Computed values

## HfZrO4 in Pc, scandium-nitrogen pair (Sc_Hf–N_O), polar orthorhombic phase, Hf and Zr in alternate (001) planes, charge +3, spin 1/2, on the O site with 2 Hf and 1 Zr at a mean 2.11 Å, about C1 symmetry, nucleus: O with 2 Hf at 2.10 to 2.35 Å and 2 Zr at 2.22 to 2.23 Å, 3.61 Å from the atom with the most spin
HSE06 results
principal component of A(¹⁷O) with the smallest absolute value: -1.50 MHz
oxygen-17 hyperfine interaction tensor eigenvalue with the middle absolute value: -1.55 MHz
largest-magnitude principal value of the ¹⁷O hyperfine tensor: -6.19 MHz
core-polarization contribution to the ¹⁷O isotropic hyperfine coupling constant: 1.13 MHz

## monoclinic HfO2 in P2_1/c, tantalum-barium pair (Ta_Hf–Ba_Hf), charge 0, spin 1/2, about C1 symmetry, nucleus: O with 2 Hf at 2.00 to 2.06 Å, 1 O at 2.04 Å and 1 Ba at 2.45 Å, 2.04 Å from the atom with the most spin
HSE06 results
remark: this charge is never the stable one
principal component of A(¹⁷O) with the smallest absolute value: 5.82 MHz
oxygen-17 hyperfine interaction tensor eigenvalue with the middle absolute value: 7.48 MHz
largest-magnitude principal value of the ¹⁷O hyperfine tensor: -212 MHz
core-polarization contribution to the ¹⁷O isotropic hyperfine coupling constant: 62.5 MHz

## MgO in Fm-3m, Cd on Mg's site, charge +1, spin 1/2, about D2h symmetry, nucleus: O with 5 Mg at 2.09 to 2.15 Å and 1 Cd at 2.17 Å, 3.04 Å from the atom with the most spin, mean of 2 alike
HSE06 results
principal component of A(¹⁷O) with the smallest absolute value: 6.89 MHz
oxygen-17 hyperfine interaction tensor eigenvalue with the middle absolute value: 7.07 MHz
largest-magnitude principal value of the ¹⁷O hyperfine tensor: -73.3 MHz
core-polarization contribution to the ¹⁷O isotropic hyperfine coupling constant: 22.6 MHz

## β-Ga2O3, magnesium-iron pair (Mg_Ga–Fe_Ga), charge +1, spin 3/2, on the Ga site with 6 O at a mean 2.00 Å and the Ga site with 6 O at a mean 2.00 Å, about C1 symmetry, nucleus: O with 1 Fe at 1.86 Å and 2 Ga at 1.89 to 1.91 Å, 1.86 Å from the atom with the most spin
HSE06 results
remark: the ground state is unsure
principal component of A(¹⁷O) with the smallest absolute value: 2.18 MHz
oxygen-17 hyperfine interaction tensor eigenvalue with the middle absolute value: -5.89 MHz
largest-magnitude principal value of the ¹⁷O hyperfine tensor: -16.1 MHz
core-polarization contribution to the ¹⁷O isotropic hyperfine coupling constant: 1.68 MHz

## monoclinic ZrO2, scandium at the zirconium position, charge 0, spin 1/2, about C1 symmetry, nucleus: O with 3 Zr at 2.05 to 2.21 Å, 2.7 Å from the atom with the most spin
HSE06 results
remark: a lower, rearranged state exists
principal component of A(¹⁷O) with the smallest absolute value: -0.94 MHz
oxygen-17 hyperfine interaction tensor eigenvalue with the middle absolute value: -1.38 MHz
largest-magnitude principal value of the ¹⁷O hyperfine tensor: -30.6 MHz
core-polarization contribution to the ¹⁷O isotropic hyperfine coupling constant: 8.25 MHz

## cubic Y2O3 in Ia-3, Ge on Y's site next to a vacancy of O, charge 0, spin 1/2, on the Y site with 6 O at a mean 2.28 Å, about C1 symmetry, nucleus: O with 1 Ge at 1.92 Å and 3 Y at 2.31 to 2.44 Å, 1.92 Å from the atom with the most spin
HSE06 results
remark: this charge is never the stable one
principal component of A(¹⁷O) with the smallest absolute value: -5.58 MHz
oxygen-17 hyperfine interaction tensor eigenvalue with the middle absolute value: -8.94 MHz
largest-magnitude principal value of the ¹⁷O hyperfine tensor: -30.2 MHz
core-polarization contribution to the ¹⁷O isotropic hyperfine coupling constant: 4.48 MHz

## zircon-type HfSiO4, fluorine-fluorine pair (F_O–F_O), charge +1, spin 1/2, about C2 symmetry, nucleus: O with 1 Si at 1.63 Å and 2 Hf at 2.13 to 2.24 Å, 3.41 Å from the atom with the most spin, mean of 2 alike
HSE06 results
remark: this charge is never the stable one
principal component of A(¹⁷O) with the smallest absolute value: -9.85 MHz
oxygen-17 hyperfine interaction tensor eigenvalue with the middle absolute value: -9.95 MHz
largest-magnitude principal value of the ¹⁷O hyperfine tensor: -17.2 MHz
core-polarization contribution to the ¹⁷O isotropic hyperfine coupling constant: 1.61 MHz

## α-Al2O3, vacancy-gallium pair (Vac_Al–Ga_Al), charge -1, spin 1, about C1 symmetry, nucleus: O with 3 Al at 1.87 to 1.99 Å, with the most spin
HSE06 results
principal component of A(¹⁷O) with the smallest absolute value: 35.4 MHz
oxygen-17 hyperfine interaction tensor eigenvalue with the middle absolute value: 35.5 MHz
largest-magnitude principal value of the ¹⁷O hyperfine tensor: -151 MHz
core-polarization contribution to the ¹⁷O isotropic hyperfine coupling constant: 52.1 MHz

## wurtzite ZnO in P63mc, Cu on Zn's site next to Mg on Zn's site, charge +1, spin 1, about C1 symmetry, nucleus: O with 1 Cu at 1.89 Å, 1 Mg at 1.97 Å and 2 Zn at 2.03 to 2.04 Å, 1.89 Å from the atom with the most spin
HSE06 results
principal component of A(¹⁷O) with the smallest absolute value: 2.43 MHz
oxygen-17 hyperfine interaction tensor eigenvalue with the middle absolute value: -6.19 MHz
largest-magnitude principal value of the ¹⁷O hyperfine tensor: -31.4 MHz
core-polarization contribution to the ¹⁷O isotropic hyperfine coupling constant: 11.6 MHz

## InGaZnO4 in P2/m, vacancy-zinc pair (Vac_O–Zn_Ga), Ga and Zn ordered in rows, charge 0, spin 1/2, on the O site with 2 Ga and 2 Zn at a mean 1.99 Å, about Cs symmetry, nucleus: O with 1 Zn at 1.97 Å and 3 In at 2.17 to 2.18 Å, 1.97 Å from the atom with the most spin, mean of 2 alike
HSE06 results
remark: this charge is never the stable one
principal component of A(¹⁷O) with the smallest absolute value: -42.4 MHz
oxygen-17 hyperfine interaction tensor eigenvalue with the middle absolute value: -42.5 MHz
largest-magnitude principal value of the ¹⁷O hyperfine tensor: -57.0 MHz
core-polarization contribution to the ¹⁷O isotropic hyperfine coupling constant: 3.17 MHz